monoclinic potassium silver plutonium oxide (K$_{4}$AgPu$_{3}$O$_{12}$) (C2/m); r2SCAN+U; total spin magnetic moment with spin-orbit coupling 4.70 μB per formula unit
Mg4Co7Sb6 (Im-3m); r2SCAN; total spin magnetic moment with spin-orbit coupling 0.65 μB per formula unit